compound	space group	system	method	average distance from Mo to its 8 nearest neighbors [Å]	average distance from V to its 8 nearest neighbors [Å]
MoVHf8	#10	SL with (m, n) = (1, 1)	r2SCAN	2.902	2.917